Crystal, Space group, Theory, Shear modulus (Hill average) [GPa], Young's modulus (Hill average) [GPa], Highest zone-centre vibration of the computed cell [cm⁻¹], Energy relative to the R-3m order [meV/atom], Poisson's ratio (Hill average), Longitudinal speed of sound in a polycrystal [km/s]
cubic Ba2PdS, "Fd-3m, no. 227", PET-OMat-S (machine-learned potential), 17.48, 44.70, 188.1, 1.123, 0.279, 3.396